Task: estimate the optB88-vdW result for monoclinic AgIn in C2/m.
Answer: density of states within about 0.2 eV of the Fermi energy 0.318 states/eV per atom and mean carrier speed at the Fermi energy 12.29 10⁵ m/s

Task: estimate the PBE result for NbWS2Se2 in P-6m2 (remark: doubtful).
Answer: density of states within about 0.4 eV of the Fermi energy 0.416 states/eV per atom

Task: estimate the SevenNet-l3i5+D3(BJ) (machine-learned potential) result for trigonal SnSi₅C₆ in P3m1.
Answer: elastic constant C44 96.68 GPa, polycrystalline Poisson's ratio ν (Hill average) 0.275 and empirical Vickers hardness estimate 17.15 GPa

Task: estimate the PET-OMat-S (machine-learned potential) result for tetragonal Ti₂ZrCN₂ in I4mm.
Answer: elastic constant C44 144.7 GPa, polycrystalline Poisson's ratio ν (Hill average) 0.234, polycrystalline longitudinal sound velocity 8.862 km s⁻¹, transverse acoustic velocity vT in polycrystalline form 5.225 km s⁻¹ and elastic-constant Debye temperature TD 780.1 K